We ran r2SCAN meta-GGA on D8m Mo5Si3 and found that its average linear CTE at 1000 K is 7.6 10⁻⁶/K and its average linear CTE at 1300 K is 7.7 10⁻⁶/K.